Computed values

Task: estimate the r2SCAN result for Ba3BiPd2O9 in C2/c.
Answer: plasma energy ħω_p 1.31 eV, rms Fermi velocity ⟨v_F²⟩^(1/2) 1.82 ×10⁵ m/s, interconnect figure of merit ρλ 54.7 ×10⁻¹⁶ Ω m², min. plasma freq. 1.12 eV, largest principal value of ω_p 1.44 eV and product of resistivity and electron mean free path along the most favourable axis 47.9 ×10⁻¹⁶ Ω m²

Task: estimate the r²SCAN+rVV10 result for rhombohedral Sb4Te2Se in R-3m.
Answer: plasma energy ħω_p 0.68 eV, rms Fermi velocity ⟨v_F²⟩^(1/2) 3.99 ×10⁵ m/s, interconnect figure of merit ρλ 467 ×10⁻¹⁶ Ω m², min. plasma freq. 0.48 eV, largest principal value of ω_p 0.76 eV and product of resistivity and electron mean free path along the most favourable axis 383 ×10⁻¹⁶ Ω m²

Q: What does r2SCAN give for Zr3Ag in Pm-3n?
A: The plasma energy ħω_p is 3.93 eV, the rms Fermi velocity ⟨v_F²⟩^(1/2) is 3.11 ×10⁵ m/s and the interconnect figure of merit ρλ is 11.3 ×10⁻¹⁶ Ω m².

Task: estimate the r2SCAN result for hexagonal Hf4SiC2As in P-6m2.
Answer: plasma energy ħω_p 3.54 eV, rms Fermi velocity ⟨v_F²⟩^(1/2) 4.88 ×10⁵ m/s, interconnect figure of merit ρλ 20.2 ×10⁻¹⁶ Ω m², min. plasma freq. 2.14 eV, largest principal value of ω_p 4.06 eV and product of resistivity and electron mean free path along the most favourable axis 15.8 ×10⁻¹⁶ Ω m²

Task: estimate the r2SCAN result for YRhAl2 in Cmcm.
Answer: plasma energy ħω_p 4.19 eV, rms Fermi velocity ⟨v_F²⟩^(1/2) 4.53 ×10⁵ m/s, interconnect figure of merit ρλ 13.6 ×10⁻¹⁶ Ω m², min. plasma freq. 3.64 eV, largest principal value of ω_p 4.55 eV and product of resistivity and electron mean free path along the most favourable axis 12.3 ×10⁻¹⁶ Ω m²

Q: What does r2SCAN give for tetragonal Ru2MoSi in P4/mmm?
A: The plasma energy ħω_p is 6.27 eV, the rms Fermi velocity ⟨v_F²⟩^(1/2) is 6.26 ×10⁵ m/s, the interconnect figure of merit ρλ is 8.42 ×10⁻¹⁶ Ω m², the min. plasma freq. is 4.05 eV, the largest principal value of ω_p is 7.13 eV and the product of resistivity and electron mean free path along the most favourable axis is 6.58 ×10⁻¹⁶ Ω m².

Q: What does r²SCAN+rVV10 give for rhombohedral Pt3RhTe8 in R-3m?
A: The plasma energy ħω_p is 2.60 eV, the rms Fermi velocity ⟨v_F²⟩^(1/2) is 5.02 ×10⁵ m/s, the interconnect figure of merit ρλ is 42.8 ×10⁻¹⁶ Ω m², the min. plasma freq. is 2.16 eV, the largest principal value of ω_p is 2.80 eV and the product of resistivity and electron mean free path along the most favourable axis is 41.5 ×10⁻¹⁶ Ω m².

Task: estimate the r2SCAN result for TaFe4Ag in F-43m.
Answer: plasma energy ħω_p 3.62 eV, rms Fermi velocity ⟨v_F²⟩^(1/2) 2.30 ×10⁵ m/s, interconnect figure of merit ρλ 11.3 ×10⁻¹⁶ Ω m² and transport spin polarisation 35 %

Task: estimate the r2SCAN result for ScZr3Rh12 in P4/mmm.
Answer: plasma energy ħω_p 5.51 eV, rms Fermi velocity ⟨v_F²⟩^(1/2) 4.59 ×10⁵ m/s, interconnect figure of merit ρλ 8.17 ×10⁻¹⁶ Ω m², min. plasma freq. 5.14 eV, largest principal value of ω_p 5.68 eV and product of resistivity and electron mean free path along the most favourable axis 7.53 ×10⁻¹⁶ Ω m²

Task: estimate the r2SCAN result for rhombohedral Ho3Pt4 in R-3.
Answer: plasma energy ħω_p 2.99 eV, rms Fermi velocity ⟨v_F²⟩^(1/2) 4.52 ×10⁵ m/s, interconnect figure of merit ρλ 26.8 ×10⁻¹⁶ Ω m², min. plasma freq. 2.86 eV, largest principal value of ω_p 3.25 eV and product of resistivity and electron mean free path along the most favourable axis 23.1 ×10⁻¹⁶ Ω m²

Q: What does r2SCAN give for tetragonal SrMgIn2Ga in I-4m2?
A: The plasma energy ħω_p is 4.36 eV, the rms Fermi velocity ⟨v_F²⟩^(1/2) is 8.94 ×10⁵ m/s, the interconnect figure of merit ρλ is 24.1 ×10⁻¹⁶ Ω m², the min. plasma freq. is 3.01 eV, the largest principal value of ω_p is 4.89 eV and the product of resistivity and electron mean free path along the most favourable axis is 19.4 ×10⁻¹⁶ Ω m².

Q: What does r2SCAN give for orthorhombic MgRhIn3 in Cmcm?
A: The plasma energy ħω_p is 5.47 eV, the rms Fermi velocity ⟨v_F²⟩^(1/2) is 8.12 ×10⁵ m/s, the interconnect figure of merit ρλ is 14.2 ×10⁻¹⁶ Ω m², the min. plasma freq. is 4.96 eV, the largest principal value of ω_p is 6.34 eV and the product of resistivity and electron mean free path along the most favourable axis is 11.2 ×10⁻¹⁶ Ω m².

Task: estimate the r2SCAN result for monoclinic Ti2Ta3Si4 in P2_1/c.
Answer: plasma energy ħω_p 3.11 eV, rms Fermi velocity ⟨v_F²⟩^(1/2) 4.08 ×10⁵ m/s, interconnect figure of merit ρλ 21.8 ×10⁻¹⁶ Ω m², min. plasma freq. 2.94 eV, largest principal value of ω_p 3.22 eV and product of resistivity and electron mean free path along the most favourable axis 20.3 ×10⁻¹⁶ Ω m²

Q: What does r2SCAN give for tetragonal Ba2AuGa7 in P-4m2?
A: The plasma energy ħω_p is 4.40 eV, the rms Fermi velocity ⟨v_F²⟩^(1/2) is 6.87 ×10⁵ m/s, the interconnect figure of merit ρλ is 18.5 ×10⁻¹⁶ Ω m², the min. plasma freq. is 2.83 eV, the largest principal value of ω_p is 5.01 eV and the product of resistivity and electron mean free path along the most favourable axis is 14.4 ×10⁻¹⁶ Ω m².

Q: What does r2SCAN give for orthorhombic Mg3Ni2Ga3 in Cmcm?
A: The plasma energy ħω_p is 5.52 eV, the rms Fermi velocity ⟨v_F²⟩^(1/2) is 7.20 ×10⁵ m/s, the interconnect figure of merit ρλ is 12.3 ×10⁻¹⁶ Ω m², the min. plasma freq. is 4.13 eV, the largest principal value of ω_p is 6.23 eV and the product of resistivity and electron mean free path along the most favourable axis is 9.85 ×10⁻¹⁶ Ω m².

Task: estimate the r2SCAN result for Co2Ni8Pd in C2/m.
Answer: plasma energy ħω_p 5.52 eV, rms Fermi velocity ⟨v_F²⟩^(1/2) 3.63 ×10⁵ m/s, interconnect figure of merit ρλ 8.42 ×10⁻¹⁶ Ω m², min. plasma freq. 5.27 eV, largest principal value of ω_p 5.86 eV and product of resistivity and electron mean free path along the most favourable axis 7.84 ×10⁻¹⁶ Ω m²

Task: estimate the r2SCAN result for tetragonal La2MnPt4Sn3 in P-4m2.
Answer: plasma energy ħω_p 2.84 eV, rms Fermi velocity ⟨v_F²⟩^(1/2) 3.92 ×10⁵ m/s, interconnect figure of merit ρλ 26.2 ×10⁻¹⁶ Ω m², min. plasma freq. 1.62 eV, largest principal value of ω_p 3.28 eV and product of resistivity and electron mean free path along the most favourable axis 20.5 ×10⁻¹⁶ Ω m²

Task: estimate the r2SCAN result for orthorhombic Sr2Cu3Ga in Fmmm.
Answer: plasma energy ħω_p 3.81 eV, rms Fermi velocity ⟨v_F²⟩^(1/2) 4.46 ×10⁵ m/s, interconnect figure of merit ρλ 18.0 ×10⁻¹⁶ Ω m², min. plasma freq. 2.10 eV, largest principal value of ω_p 4.50 eV and product of resistivity and electron mean free path along the most favourable axis 13.2 ×10⁻¹⁶ Ω m²

Q: What does r2SCAN give for tetragonal Y2Mn3RuGe4 in P-4m2?
A: The plasma energy ħω_p is 1.03 eV, the rms Fermi velocity ⟨v_F²⟩^(1/2) is 1.68 ×10⁵ m/s, the interconnect figure of merit ρλ is 94.5 ×10⁻¹⁶ Ω m², the min. plasma freq. is 0.87 eV, the largest principal value of ω_p is 1.10 eV and the product of resistivity and electron mean free path along the most favourable axis is 86.0 ×10⁻¹⁶ Ω m².

Q: What does r2SCAN give for triclinic Ir2Ga13 in P-1?
A: The plasma energy ħω_p is 3.65 eV, the rms Fermi velocity ⟨v_F²⟩^(1/2) is 6.30 ×10⁵ m/s, the interconnect figure of merit ρλ is 26.2 ×10⁻¹⁶ Ω m², the min. plasma freq. is 2.41 eV, the largest principal value of ω_p is 4.80 eV and the product of resistivity and electron mean free path along the most favourable axis is 16.8 ×10⁻¹⁶ Ω m².

Q: What does r2SCAN give for NiPdGa in Pnma?
A: The plasma energy ħω_p is 4.08 eV, the rms Fermi velocity ⟨v_F²⟩^(1/2) is 4.06 ×10⁵ m/s, the interconnect figure of merit ρλ is 13.1 ×10⁻¹⁶ Ω m², the min. plasma freq. is 2.91 eV, the largest principal value of ω_p is 4.95 eV and the product of resistivity and electron mean free path along the most favourable axis is 10.1 ×10⁻¹⁶ Ω m².

Q: What does r2SCAN give for monoclinic Sc2MnSi2 in C2/m?
A: The plasma energy ħω_p is 1.08 eV, the rms Fermi velocity ⟨v_F²⟩^(1/2) is 1.53 ×10⁵ m/s, the interconnect figure of merit ρλ is 76.2 ×10⁻¹⁶ Ω m², the min. plasma freq. is 1.00 eV, the largest principal value of ω_p is 1.16 eV and the product of resistivity and electron mean free path along the most favourable axis is 62.1 ×10⁻¹⁶ Ω m².

Task: estimate the r2SCAN result for tetragonal Pd8Zn2P in P4/mmm.
Answer: plasma energy ħω_p 4.40 eV, rms Fermi velocity ⟨v_F²⟩^(1/2) 4.50 ×10⁵ m/s, interconnect figure of merit ρλ 13.4 ×10⁻¹⁶ Ω m², min. plasma freq. 4.26 eV, largest principal value of ω_p 4.48 eV and product of resistivity and electron mean free path along the most favourable axis 13.2 ×10⁻¹⁶ Ω m²

Task: estimate the r2SCAN result for IrB in P63/mmc.
Answer: plasma energy ħω_p 4.84 eV, rms Fermi velocity ⟨v_F²⟩^(1/2) 8.22 ×10⁵ m/s, interconnect figure of merit ρλ 19.5 ×10⁻¹⁶ Ω m², min. plasma freq. 4.62 eV, largest principal value of ω_p 5.26 eV and product of resistivity and electron mean free path along the most favourable axis 13.0 ×10⁻¹⁶ Ω m²

Task: estimate the r2SCAN result for monoclinic Ag3Zn2 in C2/c.
Answer: plasma energy ħω_p 7.91 eV, rms Fermi velocity ⟨v_F²⟩^(1/2) 12.3 ×10⁵ m/s, interconnect figure of merit ρλ 10.1 ×10⁻¹⁶ Ω m², min. plasma freq. 7.21 eV, largest principal value of ω_p 8.28 eV and product of resistivity and electron mean free path along the most favourable axis 9.41 ×10⁻¹⁶ Ω m²

Task: estimate the r2SCAN result for Ti5Ta2Nb in Fmm2.
Answer: plasma energy ħω_p 4.14 eV, rms Fermi velocity ⟨v_F²⟩^(1/2) 3.11 ×10⁵ m/s, interconnect figure of merit ρλ 9.51 ×10⁻¹⁶ Ω m², min. plasma freq. 3.98 eV, largest principal value of ω_p 4.25 eV and product of resistivity and electron mean free path along the most favourable axis 9.11 ×10⁻¹⁶ Ω m²

Q: What does r2SCAN give for cubic Ni3Ir in Pm-3m?
A: The plasma energy ħω_p is 6.27 eV, the rms Fermi velocity ⟨v_F²⟩^(1/2) is 3.61 ×10⁵ m/s, the interconnect figure of merit ρλ is 5.55 ×10⁻¹⁶ Ω m² and the transport spin polarisation is 18 %.

Q: What does r2SCAN give for hexagonal ZrPtIn in P-62c?
A: The plasma energy ħω_p is 1.51 eV, the rms Fermi velocity ⟨v_F²⟩^(1/2) is 2.10 ×10⁵ m/s, the interconnect figure of merit ρλ is 49.1 ×10⁻¹⁶ Ω m², the min. plasma freq. is 1.03 eV, the largest principal value of ω_p is 2.17 eV and the product of resistivity and electron mean free path along the most favourable axis is 27.1 ×10⁻¹⁶ Ω m².

Q: What does r2SCAN give for tetragonal SrW2Si2C in P4/mmm?
A: The plasma energy ħω_p is 3.62 eV, the rms Fermi velocity ⟨v_F²⟩^(1/2) is 4.21 ×10⁵ m/s, the interconnect figure of merit ρλ is 17.8 ×10⁻¹⁶ Ω m², the min. plasma freq. is 2.32 eV, the largest principal value of ω_p is 4.11 eV and the product of resistivity and electron mean free path along the most favourable axis is 14.0 ×10⁻¹⁶ Ω m².

Q: What does r2SCAN give for orthorhombic Y3Au4Ge2Si2 in Immm?
A: The plasma energy ħω_p is 2.84 eV, the rms Fermi velocity ⟨v_F²⟩^(1/2) is 5.99 ×10⁵ m/s, the interconnect figure of merit ρλ is 40.1 ×10⁻¹⁶ Ω m², the min. plasma freq. is 2.12 eV, the largest principal value of ω_p is 3.88 eV and the product of resistivity and electron mean free path along the most favourable axis is 24.1 ×10⁻¹⁶ Ω m².

Q: What does r²SCAN+rVV10 give for GaCr2Te4 in Fd-3m?
A: The plasma energy ħω_p is 2.24 eV, the rms Fermi velocity ⟨v_F²⟩^(1/2) is 4.24 ×10⁵ m/s, the interconnect figure of merit ρλ is 44.6 ×10⁻¹⁶ Ω m² and the transport spin polarisation is 19 %.

Q: What does r2SCAN give for CaLaCu2 in P21/m?
A: The plasma energy ħω_p is 2.88 eV, the rms Fermi velocity ⟨v_F²⟩^(1/2) is 3.51 ×10⁵ m/s, the interconnect figure of merit ρλ is 22.3 ×10⁻¹⁶ Ω m², the min. plasma freq. is 1.99 eV, the largest principal value of ω_p is 3.76 eV and the product of resistivity and electron mean free path along the most favourable axis is 13.6 ×10⁻¹⁶ Ω m².